Simulation summary

| crystal | symmetry | theory | remark | result |
|---|---|---|---|---|
| SrCrThN4 | P21/m | r²SCAN | - | Vzz(Sr) 4.52 ×10²¹ V/m²; Sr-site field-gradient asymmetry parameter 0.77; abs(CQ) for Sr 33.3 MHz; highest Sr NQR frequency 5.28 MHz; Vzz(Cr) -4.93 ×10²¹ V/m²; Cr-site field-gradient asymmetry parameter 0.10 |
| tetragonal Ca-Ga compound CaGa6 | P4/mmm, no. 123 | r²SCAN | - | ρ 5.46 g cm⁻³ |
| K4Cu3CdF12 | Im-3m | r2SCAN+U | - | E_hull 30 meV atom⁻¹; ρ 4.10 g cm⁻³ |
| monoclinic CaTcCl6 (calcium technetium chloride) | C2/m, no. 12 | r2SCAN+rVV10 | - | mh* along a 7.6 m_e; b-axis hole effective mass 15 m_e |
| hexagonal Y-Co-Al compound Y2CoAl3 | P63/mmc, no. 194 | r2SCAN+SOC | - | orbital contribution to the Co magnetic moment with spins oriented along the c axis 0.073 μ_B; Co orbital moment for magnetization along the a axis 0.064 μ_B |
| trigonal Pt-Ag-Au compound Pt3Ag2Au | P-3m1, no. 164 | r²SCAN | - | plasma energy 6.95 eV; rms electron group velocity at EF 8.57 ×10⁵ m/s; resistivity–mean free path product (ρλ) 8.89 ×10⁻¹⁶ Ω m²; min. plasma freq. 5.07 eV; maximum plasma frequency 7.72 eV; product of bulk resistivity and mean free path (ρ0λ) along the optimal axis 7.17 ×10⁻¹⁶ Ω m² |
| MgFeAlCr3O8 | P1 | r2SCAN+U | - | modulus of rigidity 80.1 GPa; E-modulus 211 GPa; lateral contraction ratio ν 0.32; ρ 4.53 g cm⁻³; K 192 GPa; universal anisotropy 0.67 |
| tetragonal HfTaSb (hafnium tantalum antimonide) | I4/mmm, no. 139 | r²SCAN | - | ΔEf -0.41 eV per atom |
| monoclinic K2CeTbTe4 (potassium cerium terbium telluride) | P2/m, no. 10 | r2SCAN+rVV10 shifted to the HSE06 gap | 4f levels left out | calculated offset of the absorption onset above the band gap 1.01 eV; lowest photon energy with direct absorption coefficient α_dir ≥ 10 μm⁻¹ 3.50 eV; direct optical absorption coefficient α at λ = 589 nm 0.25 per μm; η_max of an ideal 0.5 μm thick solar cell (direct transitions only) 7.3 % |
| monoclinic Mn3(PO4)2 | P21/c, no. 14 | r2SCAN+U | - | effective mass of electrons at an angle of 6° to [10−1] 0.51 m_e; effective electron mass in the b direction 0.52 m_e; effective mass of electrons at an angle of 24° to [101] 0.53 m_e |
| orthorhombic Ba-Zn-Ga compound Ba2Zn3Ga5 | Ibam, no. 72 | r²SCAN | - | atomic volume 22.0 Å³ per atom |
| tetragonal Cr-Os compound Cr5Os | P4/mmm, no. 123 | r²SCAN | - | atomic volume 12.9 Å³ per atom |
| YbYGe2O7 | C2 | r²SCAN | - | number of electrons in occupied 5d states per Yb atom 1.1; barycentre of the filled part of the Yb 5d band referenced to the valence band edge Ev -2.87 eV; number of electrons in occupied 4f states per Yb atom 13; barycentre of the filled part of the Yb 4f band referenced to the valence band edge Ev -1.19 eV; number of electrons in occupied 4d states per Y atom 1.1; barycentre of the filled part of the Y 4d band referenced to the valence band edge Ev -2.85 eV |
| A15 Ti3Ir | - | r²SCAN | - | DOS at the Fermi level 0.94 per eV per atom |
| tetragonal BaRuIrGe2 (barium ruthenium iridium germanide) | I-4m2, no. 119 | r²SCAN | - | atomic volume 21.0 Å³ per atom |
| monoclinic VC10O6N3H8 | C2, no. 5 | r2SCAN+rVV10 | - | number of electrons in occupied 3d states per V atom 3.0; barycentre of the filled part of the V 3d band referenced to the valence band edge Ev -2.63 eV; number of electrons in occupied 2p states per C atom 2.6; barycentre of the filled part of the C 2p band referenced to the valence band edge Ev -4.99 eV; number of electrons in occupied 2p states per O atom 4.7; barycentre of the filled part of the O 2p band referenced to the valence band edge Ev -2.36 eV |
| SrZr2Pt2 | I4/mmm | r²SCAN | - | bulk resistivity times mean free path along the axis where the product is largest 20.7 ×10⁻¹⁶ Ω m² |
| Heusler Pd2MnGe | Fm-3m, no. 225 | r²SCAN | - | ratio of absorption cross-section to particle volume for a small sphere suspended in water at wavelengths of 400 to 700 nm 22 μm²/μm³; ratio of absorption cross-section to particle volume for a small sphere suspended in water at wavelengths of 700 to 1350 nm 8.0 μm²/μm³ |
| Ca2Pd3Ge | R-3m | HSE | - | calculated band gap 0.00 eV |
| hexagonal Zr2CoPTe | P63/mmc, no. 194 | r²SCAN | - | plasma energy 2.34 eV; rms electron group velocity at EF 3.44 ×10⁵ m/s; resistivity–mean free path product (ρλ) 31.4 ×10⁻¹⁶ Ω m²; min. plasma freq. 0.65 eV; maximum plasma frequency 2.83 eV; product of bulk resistivity and mean free path (ρ0λ) along the optimal axis 21.5 ×10⁻¹⁶ Ω m² |
| orthorhombic BiSeI | Pnma, no. 62 | r2SCAN+rVV10 shifted to the HSE06 gap | - | calculated offset of the absorption onset above the band gap 0.07 eV; lowest photon energy with direct absorption coefficient α_dir ≥ 10 μm⁻¹ 2.60 eV; direct optical absorption coefficient α at λ = 589 nm 0.00 per μm; η_max of an ideal 0.5 μm thick solar cell (direct transitions only) 17.2 % |
| ZrPd5 | C2/m | r²SCAN | - | interband imaginary permittivity ε″ at 0.5 eV 39; interband imaginary permittivity ε″ at 0.75 eV 38; interband imaginary permittivity ε″ at 1 eV 36; interband imaginary permittivity ε″ at 1.25 eV 32; interband imaginary permittivity ε″ at 1.5 eV 28; interband imaginary permittivity ε″ at 2 eV 27 |
| Mg3Pd3AgZn2 | P-62m | r²SCAN | - | DOS at the Fermi level 0.31 per eV per atom |
| orthorhombic Hf-Ta-Mo compound HfTaMo14 | Cmmm, no. 65 | r²SCAN | - | free-carrier plasma energy without interband screening 7.03 eV; minimum Drude plasma frequency over polarization directions 6.69 eV; energy of the lowest plasmon mode 11.12 eV; plasmonic quality factor −ε1/ε2 at 633 nm 0.05; percentage of solar radiation absorbed by an opaque slab 34 %; luminous transmittance of a 10 nm thick film 14 % |